Simulation summary

PBE0-D3(BJ) gives the gas-phase reaction SiHCl3 + HF → SiHFCl2 + HCl a transition-state imaginary wavenumber (magnitude) of 454 cm⁻¹, a transition-state F-H bond length (bond being broken) of 1.091 angstrom, a transition-state Si-Cl bond length (bond being broken) of 2.394 angstrom, a Cl-H distance of the forming bond at the TS of 1.598 angstrom and a Si-F distance of the forming bond at the TS of 1.864 angstrom.